{"compound": "RuSi (ruthenium monosilicide)", "space_group": "Pm-3m", "system": "Li_Ru, rich limits from the elemental reference phases or the onset of spontaneous vacancy formation, neglecting secondary compound phases", "method": "r²SCAN", "remark": "not checked against measurements", "dissolution energy of Li from bulk Li (Ru-rich) [eV]": 0.76, "dissolution energy of Li from bulk Li (Si-rich) [eV]": 0.49}
{"compound": "MoSi2", "space_group": "I4/mmm", "system": "Mg on Mo's site, rich limits set by the pure elements or spontaneous vacancies, ignoring other compounds", "method": "PBEsol on r2SCAN geometries", "remark": "not checked against measurements; may not be converged with the cell's size", "dissolution energy of Mg from bulk Mg (Mo-rich) [eV]": 3.41, "dissolution energy of Mg from bulk Mg (Si-rich) [eV]": 1.60}
{"compound": "TiB2 (titanium diboride)", "space_group": "P6/mmm", "system": "Cd_i", "method": "PBEsol on r2SCAN geometries", "remark": "not checked against measurements; may not be converged with the cell's size; it pushes an atom of B off its site", "Cd defect formation energy (reference: elemental bulk Cd) [eV]": 12.81}
{"compound": "MoP (molybdenum monophosphide)", "space_group": "P-6m2", "system": "La_Mo", "method": "RPBE on r2SCAN geometries", "remark": "not checked against measurements", "heat of solution of lanthanum (references: bulk La and bulk Mo) [eV]": 2.59}
{"compound": "NbAl3 (niobium trialuminide)", "space_group": "I4/mmm", "system": "Ta_Nb", "method": "optB86b-vdW on r2SCAN geometries", "remark": "not checked against measurements", "heat of solution of tantalum (references: bulk Ta and bulk Nb) [eV]": 0.41}
{"compound": "ScAl", "space_group": "Pm-3m", "system": "Nb on Sc's site, rich limits set by the pure elements or spontaneous vacancies, ignoring other compounds", "method": "optB86b-vdW on r2SCAN geometries", "remark": "not checked against measurements", "dissolution energy of Nb from bulk Nb (Sc-rich) [eV]": 1.15, "dissolution energy of Nb from bulk Nb (Al-rich) [eV]": 0.20}
{"compound": "TaB2 (tantalum diboride)", "space_group": "P6/mmm", "system": "one F atom captured by the B monovacancy, F coordinated by 1 B, vacancy formation energy included, F referenced to gas-phase F2 and removed B to elemental B", "method": "RPBE on rescaled r2SCAN geometries", "remark": "not checked against measurements; the real crystal is probably full of vacancies, unlike this ideal one", "solution energy without ZPE correction [eV]": 1.38, "solution energy including r2SCAN zero-point energy [eV]": 1.43}
{"compound": "WC (tungsten monocarbide)", "space_group": "P-6m2", "system": "Ti_W, rich limits from the elemental reference phases or the onset of spontaneous vacancy formation, neglecting secondary compound phases", "method": "optB86b-vdW on r2SCAN geometries", "remark": "not checked against measurements; may not be converged with the cell's size", "dissolution energy of Ti from bulk Ti (W-rich) [eV]": 0.07, "dissolution energy of Ti from bulk Ti (C-rich) [eV]": -0.42}
{"compound": "interstitial V in amorphous Si3N4", "system": "in charge state +3, E_F = (E_VBM + E_CBM)/2, averaged over the most favourable site per cell", "method": "PBEsol on r2SCAN geometries", "remark": "not checked against measurements; a learned potential made the glass; the guest binds to a flaw of the glass in some cells", "E_sol vs. bulk V [eV]": 2.33, "solution energy relative to an isolated V atom [eV]": -3.64}
{"compound": "OsAl", "space_group": "Pm-3m", "system": "Zr_Al, rich limits from the elemental reference phases or the onset of spontaneous vacancy formation, neglecting secondary compound phases", "method": "optB86b-vdW on r2SCAN geometries", "remark": "not checked against measurements", "dissolution energy of Zr from bulk Zr (Os-rich) [eV]": -0.92, "dissolution energy of Zr from bulk Zr (Al-rich) [eV]": -0.18}
{"compound": "Mo3Si (trimolybdenum silicide)", "space_group": "Pm-3n", "system": "Ge_Si, rich limits from the elemental reference phases or the onset of spontaneous vacancy formation, neglecting secondary compound phases", "method": "optB86b-vdW on r2SCAN geometries", "remark": "not checked against measurements", "dissolution energy of Ge from bulk Ge (Mo-rich) [eV]": -0.61, "dissolution energy of Ge from bulk Ge (Si-rich) [eV]": 0.61}
{"compound": "MoN", "space_group": "Pnma", "system": "Cl trapped at a vacancy of Mo, Cl next to 5 Mo and 6 N, host N displaced off the lattice sites, including the vacancy's formation, Cl taken from HCl with release of H2, removed Mo referred to the pure element", "method": "r²SCAN", "remark": "not checked against measurements; the defect's cell may have distorted, which slightly raises its energy", "solution energy without ZPE correction [eV]": 5.59, "ZPE-corrected solution energy [eV]": 5.60}
{"compound": "IrO2 (iridium dioxide)", "space_group": "P4_2/mnm", "system": "one Cl atom captured by the Ir monovacancy, Cl neighboring 4 O, incl. Ir vacancy formation, μ_Cl from Cl2(g), μ_Ir from pure Ir", "method": "r2SCAN+rVV10 on rescaled r2SCAN geometries", "remark": "not checked against measurements", "solution energy without ZPE correction [eV]": 5.97, "solution energy including r2SCAN zero-point energy [eV]": 6.00}
{"compound": "NbB2 (niobium diboride)", "space_group": "P6/mmm", "system": "O_i, energetically favored site, oxygen surrounded by 2 B, supplied by H2O decomposition giving off H2", "method": "PBEsol on rescaled r2SCAN geometries", "remark": "not checked against measurements; the real crystal is probably full of vacancies, unlike this ideal one", "solution energy without ZPE correction [eV]": 4.47, "solution energy including r2SCAN zero-point energy [eV]": 4.30}
{"compound": "HfB2 (hafnium diboride)", "space_group": "P6/mmm", "system": "H_i, most stable position, H coordination: 1 B, H source: H2(g)", "method": "r2SCAN+rVV10 on rescaled r2SCAN geometries", "remark": "not checked against measurements", "solution energy without ZPE correction [eV]": 1.69, "solution energy including r2SCAN zero-point energy [eV]": 1.82}
{"compound": "interstitial Be in amorphous Cu50Ta50", "system": "starting positions at the largest voids, after relaxation, mean over sites", "method": "RPBE on r2SCAN geometries", "remark": "not checked against measurements; a learned potential made the glass", "E_sol vs. bulk Be [eV]": -0.11, "saddle-point energy of the lowest-barrier hop relative to bulk Be [eV]": 0.54}
{"compound": "IrAl", "space_group": "Pm-3m", "system": "Bi on Ir's site", "method": "RPBE on r2SCAN geometries", "remark": "not checked against measurements; may not be converged with the cell's size", "heat of solution of bismuth (references: bulk Bi and bulk Ir) [eV]": 6.09}
{"compound": "interstitial Re in amorphous Cu50Ta50", "system": "starting positions at the largest voids, after relaxation, mean over sites", "method": "PBEsol on r2SCAN geometries", "remark": "not checked against measurements; a learned potential made the glass", "E_sol vs. bulk Re [eV]": 0.77}
{"compound": "interstitial Zn in amorphous La2O3", "system": "in charge state +1, E_F = (E_VBM + E_CBM)/2, averaged over the most favourable site per cell", "method": "r²SCAN", "remark": "not checked against measurements; a learned potential made the glass; charge or spin leaves the guest in some cells; the glass settled further in some cells", "E_sol vs. bulk Zn [eV]": 0.59, "solution energy relative to an isolated Zn atom [eV]": -0.88}
{"compound": "TaN (tantalum mononitride)", "space_group": "P-62m", "system": "Zn_N", "method": "RPBE on r2SCAN geometries", "remark": "not checked against measurements; may not be converged with the cell's size", "solution energy of Zn relative to bulk Zn and N2 [eV]": 7.31}
{"compound": "interstitial Mo in amorphous GeS2", "system": "in charge state +3, E_F = (E_VBM + E_CBM)/2, averaged over the most favourable site per cell", "method": "r²SCAN", "remark": "not checked against measurements; a learned potential made the glass; the guest binds to a flaw of the glass in some cells", "E_sol vs. bulk Mo [eV]": 2.29, "solution energy relative to an isolated Mo atom [eV]": -3.33}
{"compound": "TiTaN2", "space_group": "I4_1/amd", "system": "one F atom captured by the Ta monovacancy, F among 6 N, 2 Ta and 1 Ti, with one Ti atom shifted from its lattice site to one of Ta, including vacancy formation, F2 gas as the F source, removed Ta referred to pure Ta", "method": "PBEsol on rescaled r2SCAN geometries", "remark": "not checked against measurements; the real crystal is probably full of vacancies, unlike this ideal one", "solution energy without ZPE correction [eV]": 0.70, "solution energy including r2SCAN zero-point energy [eV]": 0.75}
{"compound": "InGaZnO4 (amorphous)", "system": "one Ar atom, min.-energy site, 1 cell, d(center–nearest atom) = 1.12 Å in pristine glass, min. contact d(Ar···O) = 2.69 Å", "method": "rev-vdW-DF2 on r2SCAN+rVV10 geometries", "remark": "not checked against measurements; a learned potential made the glass; bonds of the glass change", "solution energy (relative to the free gas, negative if bound) [eV]": 1.66}
{"compound": "interstitial In in amorphous Zr2Al2O7", "system": "in charge state +1, E_F = (E_VBM + E_CBM)/2, averaged over the most favourable site per cell", "method": "r²SCAN", "remark": "not checked against measurements; a learned potential made the glass", "E_sol vs. bulk In [eV]": 1.25, "solution energy relative to an isolated In atom [eV]": -1.14}
{"compound": "interstitial Co in amorphous AlN", "system": "in charge state +1, E_F = (E_VBM + E_CBM)/2, averaged over the most favourable site per cell", "method": "HSE06 on r2SCAN geometries", "remark": "not checked against measurements; a learned potential made the glass", "solution energy relative to an isolated Co atom [eV]": -2.57}
{"compound": "Nb4N3", "space_group": "I4/mmm", "system": "Ni_Nb, energetically preferred site among the inequivalent ones", "method": "RPBE on r2SCAN geometries", "remark": "not checked against measurements", "heat of solution of nickel (references: bulk Ni and bulk Nb) [eV]": 2.36}
{"compound": "AuAl2 (purple gold)", "space_group": "Fm-3m", "system": "Sc_Al", "method": "PBEsol on r2SCAN geometries", "remark": "not checked against measurements", "heat of solution of scandium (references: bulk Sc and bulk Al) [eV]": -0.11}
{"compound": "amorphous Ta3N5", "system": "one H2 molecule, at one cell's lowest site, centred 2.58 Å from the nearest atom of the undisturbed glass, closest contact H to N 2.45 Å", "method": "r2SCAN+rVV10", "remark": "not checked against measurements; a learned potential made the glass; for the intact gas, which may also react with the glass", "solution energy (relative to the free gas, negative if bound) [eV]": 0.12, "solution-energy zero-point correction ΔE_ZPE [eV]": 0.11}
{"compound": "RhAl", "space_group": "Pm-3m", "system": "Co on Rh's site, rich limits set by the pure elements or spontaneous vacancies, ignoring other compounds", "method": "PBEsol on r2SCAN geometries", "remark": "not checked against measurements", "dissolution energy of Co from bulk Co (Rh-rich) [eV]": 1.11, "dissolution energy of Co from bulk Co (Al-rich) [eV]": -0.82}
{"compound": "Pd2Si", "space_group": "P-62m", "system": "interstitial Cu", "method": "RPBE on r2SCAN geometries", "remark": "not checked against measurements", "Cu defect formation energy (reference: elemental bulk Cu) [eV]": 0.27}
{"compound": "an extra Au atom in amorphous Al2O3", "system": "charge +3, Fermi level at mid-gap, mean over cells' lowest sites", "method": "DD-PBE0 on r2SCAN geometries", "remark": "not checked against measurements; a learned potential made the glass", "solution energy relative to an isolated Au atom [eV]": 2.72}
{"compound": "TiSi2 (titanium disilicide)", "space_group": "Cmcm", "system": "Re_Ti, rich limits from the elemental reference phases or the onset of spontaneous vacancy formation, neglecting secondary compound phases", "method": "PBEsol on r2SCAN geometries", "remark": "not checked against measurements", "dissolution energy of Re from bulk Re (Ti-rich) [eV]": 2.38, "dissolution energy of Re from bulk Re (Si-rich) [eV]": 0.36}